Calculated properties

[DFT (r2SCAN)] Sn2ZrPtTe2S2Se4, sheet: mixing energy relative to isostructural SnPtTeSSe2 and SnZrTeSSe2 sheets = 23.65 meV atom⁻¹